Calculated properties

| compound | space group | theory | K0 [GPa] |
|---|---|---|---|
| Zr3Ge2C2 | R-3m | GGA-PBEsol | 147 |
| GeSeS | Pc | r2SCAN+D4 | 15 |
| KMgBi | P63/mmc | r²SCAN | 20 |
| Mg2CdTeSe2 | Cmc21 | r2SCAN+rVV10 | 48 |
| LiGdH2O | Pnma | r²SCAN | 86 |
| TaRhGe | Pnma | r²SCAN | 236 |
| K2Zn3Sb3 | P63/mcm | r2SCAN+rVV10 | 24 |
| GaAl4P5 | Cmc21 | r²SCAN | 90 |
| TiNbAl2 | Amm2 | r²SCAN | 140 |
| Fe2NiSi3 | P212121 | r²SCAN | 190 |
| Ni3InSnS2 | R-3m | r²SCAN | 81 |
| WRu3 | P63/mmc | r²SCAN | 335 |
| SrMg4Te5 | P213 | r2SCAN+rVV10 | 31 |
| Ho2ScOsB8 | Pmc21 | r²SCAN | 208 |
| Cu2W4O11Te2 | Immm | r²SCAN | 59 |
| InGa3O6 | P-1 | r²SCAN | 163 |